Calculated properties

An O atom (bonded to 4 In; 3.00 Å from the defect) at an O vacancy (charge +2; the missing O was bonded to 4 In; nearest metals In at 2.3 Å, In at 2.7 Å, In at 2.7 Å, In at 2.8 Å and In at 3.4 Å) in amorphous In-Zn oxide (In:Zn = 5:1) was studied in r2SCAN meta-GGA (remark: such values missed their lab check; a learned potential made the glass), where its ¹⁷O QCC (C_Q) equals 1.85 MHz and its EFG asymmetry parameter η equals 0.50.
A C atom (in C4H10AlO; bonded to 3 H and C; one of 2 alike) of the adsorbed product of the step AlMe2(OiPr) → AlMe(OiPr)* + Me* on bare Pt(111) (coverage 0.94 per nm²) was studied in RPBE ΔSCF on r²SCAN+rVV10 geometries (remark: its lab check passed, but had no case like this; the program warned about the relaxation's electronic state; the product may have lower forms), where its C 1s BE (vs. EF, one-point calibration to experiment) equals 284.04 eV.
Within r2SCAN meta-GGA, O interstitial in amorphous In-Ga-O (In:Ga = 1:2) (where the defect of charge 0 is a peroxide species, first O coordinated to Ga at 1.95 Å and In at 2.18 Å, second to In at 2.14 and 2.15 Å) (remark: a learned potential made the glass; not checked against measurements, and a related check on crystals missed; a single hole may be bound too weakly; one site in one model; includes a lasting rearrangement of the glass) is found to have a (2-/1-) double acceptor level below the conduction band of 1.46 eV and a (2-/1-) double acceptor level above the valence band of 0.53 eV.
Within r²SCAN on r²SCAN+rVV10 geometries, 2H-MoS₂ (space group P63/mmc) with O replacing 2.08% of the S atoms (7.7×10²⁰ cm⁻³) (layered bulk crystal, periodic neutral dopants, pristine r2SCAN+rVV10 cell, no SOC) (remark: not checked against measurements) is found to have an E(lowest split CBM level, doped) − E_CBM(undoped) of -0.019 eV, a spectral weight of the lowest CBM-derived level of 9 %, a dopant-induced shift of the second-lowest CBM sublevel of 0.036 eV and a fraction of conduction-band-edge spectral weight in the second lowest of the split levels of 88 %.
Within r²SCAN with HSE06 band edges, substitutional Ir on the Ti site (Ir_{Ti}) in cubic SrTiO₃ (Δμi = 0 for all elements, relative to the elemental phases) (remark: not checked against measurements) is found to have a defect formation energy at mid-gap of 7.86 eV and an energetically most favorable charge state, Fermi level halfway between VBM and CBM of 1 e.
Within RPBE//r²SCAN+rVV10, the etch step (*N)2(*NH)Si(OH) + H2O(g) + H2O(g) → (*N)(*NH)Si(OH)2 + *NH + H2O(g) (H2O breaking the Si-N back bond (to *N), with a second H2O as the proton's relay) on β-Si₃N₄(0001) surface with 6.0 NH₂ groups and 6.0 NH groups per nm² (supercell cross-section 1.50 nm²) (remark: r2SCAN+rVV10 missed its lab check on barriers; a lower path may exist) is found to have a forward barrier from the adsorbed state of 2.42 eV, a transition-state energy relative to the separated reactants of 1.98 eV, an Ea,rev (from adsorbed products) of 0.25 eV and an overall activation energy (maximum energy rise from any state to any later state, desorption included) of 2.42 eV.
A surface W atom (bonded to 10 W, and to O of the adsorbate; level with the adsorbate-free surface's top heavy atom; one of 2 alike) beside the adsorbed product of the step OH* → O* + H* (earlier: OH is adsorbed alone) on clean W(110) (surface coverage 0.88 nm⁻²) was studied in r²SCAN ΔSCF on r²SCAN+rVV10 geometries (remark: its lab check passed, but had no case like this; the product may have lower forms), where its W 4f7/2 BE (vs. EF, one-point calibration to experiment) equals 31.32 eV, its W 4f7/2 binding energy shift relative to the substrate peak equals -0.08 eV, its initial-state contribution to the W 4f7/2 core-level shift relative to the substrate peak equals 0.06 eV and its screening component of the substrate-referenced tungsten 4f7/2 binding-energy shift equals -0.14 eV.
Within r²SCAN ΔSCF on r²SCAN+rVV10 geometries, a C atom (in a molecule with no bond to the surface; bonded to 2 H and 2 C; one of 2 alike) of intact adsorbed BuPO3H2 on α-cristobalite SiO2(101) with 2.4 OSiMe3 and 2.4 OH per nm² (coverage 0.61 per nm²) (remark: not checked against measurements; one of several forms of this termination) is found to have a core-level C 1s binding-energy shift (relative to C bonded to 2 H and 2 C in gaseous BuPO3H2, a mean over 2 such atoms) of -0.64 eV, an initial-state part of the C 1s shift (relative to C bonded to 2 H and 2 C in gaseous BuPO3H2, a mean over 2 such atoms) of -0.06 eV and a final-state (screening) part of the C 1s shift (relative to C bonded to 2 H and 2 C in gaseous BuPO3H2, a mean over 2 such atoms) of -0.58 eV.
Co(CH₂CHCH₂)(CO)₃_ad → Co(CH₂CHCH₂)(CO)₂_ad + CO_ad on Co-precovered CoSi₂(111) (Si-term., 6.1 Co_ad/nm²) (cell cross-section 1.49 nm^2) was studied in RPBE//rev-vdW-DF2 (remark: a bond is so stretched that an adsorbate may be little more than its pieces; the barrier may be far too high, as the path may not begin at the reactant's lowest pose), where its ETS − EIS, with the adsorbed reactant as initial state equals 0.62 eV.
Within r²SCAN on r²SCAN+rVV10 geometries, the reaction Ge-S + H2S → Ge-SH + H-S of one molecule with one Ge-S bond in amorphous GeS2 (at one 2.42 Å bond picked for a low product, with the attacked Ge bonded to 2 S, and the leaving S to 2 Ge at an angle of 89° to the bond) (remark: not checked against measurements; a learned potential made the glass) is found to have an E(pre-reaction complex) − E(empty glass) − E(free molecule) of 0.71 eV.
Within HSE06 hybrid DFT, interstitial K in zinc-blende ZnS in F-43m (remark: a lower state may be missing; a further charge may be stable; this method missed its lab check) is found to have a q_max (stable charge states) of 1 e and a lowest thermodynamically stable charge state of 0.00 e.
the clean Ag(111) surface after uptake of 13.9 N atoms/nm² (0.86 nm^2 surface supercell) was studied in r²SCAN+rVV10 (remark: a rebuilt layer, which a real surface needn't reach; the slab may be too thin), where its average Bader charge of added N bonded to 6 Ag, at least one of which lies more than 0.6 Å above it equals -1.06 e and its d_avg(N–Ag) for introduced N bound to 6 Ag (the highest of them more than 0.6 Å above that N) equals 2.171 Å.
Within r2SCAN meta-GGA, InAs in F4̄3m (biaxial tension, εxx = εyy, σzz = 0, z ⊥ (100)) is found to have an ε⊥ at biaxial strain ε∥ = 22% of -46.5 %.
ZrAl₃ in I4/mmm (D0₂₃ type, tensile loading in the [110] direction under uniaxial stress) was studied in r2SCAN meta-GGA (remark: not checked against measurements), where its ε_eng at peak tensile stress equals 17.5 %.
Vac_{Nb}-mediated Sn_{Nb} diffusion in Nb (path: the lowest for long-range travel) was studied in RPBE (remark: a rival form or path lies close; an unconfirmed saddle; the same calculation in PBEsol missed its lab check), where its migration volume (positive if pressure raises the barrier) equals 0.5 Å3, its strain derivative of the migration barrier for biaxial strain in the (110) plane (tensile positive), minimum over orientations equals -75 meV/%, its biaxial strain sensitivity of the activation energy for migration, (110) plane, tension positive, signed maximum over orientations equals 51 meV/%, its minimum strain derivative of the migration barrier over orientations, uniaxial stress along [100] (tensile strain positive) equals -26 meV/% and its highest change in migration barrier per unit tensile strain over all orientations, uniaxial stress along [100] equals 11 meV/%.
a vacancy of Sn beside an adatom of H in free-standing monolayer 1T-SnS2 was studied in HSE06 hybrid DFT (remark: such values missed their lab check), where its (0/1+) donor level above the valence band equals 1.76 eV, its donor ionization energy (0/1+) equals 0.76 eV, its charge-state transition energy E(+1/0) on the absolute vacuum scale equals -5.68 eV, its acceptor ionization energy (1-/0) equals 1.81 eV, its (1-/0) acceptor level below the conduction band equals 0.71 eV and its charge-state transition energy E(0/-1) on the absolute vacuum scale equals -5.63 eV.